When the reaction [C2H5S]* + Ru(tmm)(CO)3 → [C2H5S]Ru(tmm)(CO)2* + CO (Ru(tmm)(CO)3 = tricarbonyl(trimethylenemethane)ruthenium) at a full inhibitor layer of ethanethiol (bound by EtSH → C2H5S* + ½ H2; 6.1 per nm²), less one molecule per cell, on clean Cu(111) surface (supercell area of 1.48 nm²) is calculated with optB88-vdW//r2SCAN+rVV10 (remark: not checked against measurements; from a constrained structure, not a true saddle), the transition-state energy (relative to the separated reactants) is 1.36 eV and the activation barrier (from the adsorbed state) is 2.05 eV.

We ran optB88-vdW//r2SCAN+rVV10 on the reaction O-[C6H11]* + HfCl4 → O-HfCl3* + [C6H11]Cl at a full inhibitor layer of 3-hexyne (bound by hexyne + H* → C6H11*; 2.7 per nm²), less one molecule per cell, on amorphous MoO3 with 4.1 OH per nm² (a model of molybdenum's native oxide) (1.46 nm² cell) (remark: not checked against measurements; a structure isn't fully relaxed; from a constrained structure, not a true saddle; one patch of a glass that a learned potential made) and found that its transition-state energy (relative to the separated reactants) is 0.76 eV and its activation barrier (from the adsorbed state) is 1.88 eV.

We ran HSE06-D3(BJ)//r2SCAN+rVV10 on the reaction O-[C4H12NSi]* + HfCl4 → O-HfCl3* + [C4H12NSi]Cl at a full inhibitor layer of bis(dimethylamino)dimethylsilane (bound by SiMe2(NMe2)2 + H* → SiC4H12N* + C2H7N; 2.1 per nm²) on a-SiO2 (4.1 OH/nm²) (supercell area of 1.45 nm²) (remark: not checked against measurements; from a constrained structure, not a true saddle; one patch of a glass that a learned potential made; the slab has a lower form) and found that its transition-state energy (relative to the separated reactants) is 0.35 eV and its activation barrier (from the adsorbed state) is 1.41 eV.

We ran ωB97M-V//r2SCAN+rVV10 on the reaction O-H* + Hf(MeCp)2Me2 → O-Hf(MeCp)Me2* + MeCpH (Hf(MeCp)2Me2 = dimethylbis(methylcyclopentadienyl)hafnium) at a full inhibitor layer of (dimethylamino)trimethylsilane (bound by SiMe3(NMe2) + H* → SiC3H9* + C2H7N; 2.5 per nm²), less one molecule per cell, on a-HfO2 (6.7 OH/nm²) (supercell area of 1.19 nm²) (remark: not checked against measurements; one patch of a glass that a learned potential made) and found that its transition-state energy (relative to the separated reactants) is 1.70 eV, its activation barrier (from the adsorbed state) is 2.95 eV, its shift of the transition-state energy by the inhibitor (inhibited less uninhibited surface, each at its best site) is 1.61 eV, its reaction energy (from the separated reactants to the adsorbed products) is -0.74 eV and its reaction energy (from the separated reactants to the separated products) is -0.09 eV.

We ran r2SCAN on r2SCAN+rVV10 geometries on the reaction Si-O + NH3 → Si-NH2 + H-O of one molecule with one Si-O bond in amorphous SiOₓ with x = 1.75 (modelled as Si40O70) (at one 1.63 Å bond picked for a low transition state, with the attacked Si bonded to 4 O, and the leaving O to 2 Si at an angle of 137° to the bond) (remark: barely checked against measurements; the glass is a bond-switching model; probably about 0.2 eV too low, to judge by coupled cluster on molecules) and found that its transition-state energy (relative to the free gas and the empty glass) is 0.61 eV and its activation barrier (from the molecule's lowest state beside the bond) is 1.01 eV.

When the reaction [C4H7O2]* + Mo(CO)6 → [C4H7O2]Mo(CO)5* + CO at a full inhibitor layer of butanoic acid (bound by nPrCOOH + NH2* → C4H7O2* + NH3; 4.3 per nm²) on amorphous Si3N4 with 4.3 NH2 and 4.3 NH per 100 Å² of surface (supercell area of 1.16 nm²) is calculated with ωB97M-V//r2SCAN+rVV10 (remark: not checked against measurements; its edge-sharing tetrahedra may be unusually reactive; one patch of a glass that a learned potential made; the slab has a lower form), the transition-state energy (relative to the separated reactants) is 0.77 eV, the activation barrier (from the adsorbed state) is 1.35 eV, the reaction energy (from the separated reactants to the adsorbed products) is 0.18 eV and the reaction energy (from the separated reactants to the separated products) is 0.19 eV.

We ran r2SCAN+rVV10 on the reaction Ta-O + H2O → Ta-OH + H-O of one molecule with one Ta-O bond in a-Ta2O5 (attack on the Ta of an TaO5 unit at one 1.85 Å bond chosen for a low saddle point, leaving O shared by 2 Ta with a bridging angle of 134°) (remark: barely checked against measurements; a learned potential made the glass; other bonds change too; probably about 0.2 eV too low, to judge by coupled cluster on molecules; the search is unsure in glasses with a metal; the attacked bond doesn't fully break; a higher saddle may lie on the way) and found that its transition-state energy (relative to the free gas and the empty glass) is -0.36 eV and its activation barrier (from the molecule's lowest state beside the bond) is 0.70 eV.

When the reaction [C2H5O]* + HfCl4 → Cl* + [C2H5O]HfCl3 at a full inhibitor layer of ethanol (bound by EtOH + OH* → C2H5O* + H2O; 5.6 per nm²), less one molecule per cell, on model native oxide of Cu: Cu2O(100), bridging OH coverage 5.6 per nm² (supercell area of 1.43 nm²) is calculated with optB88-vdW//r2SCAN+rVV10 (remark: not checked against measurements; from a constrained structure, not a true saddle), the transition-state energy (relative to the separated reactants) is -0.06 eV and the activation barrier (from the adsorbed state) is 0.84 eV.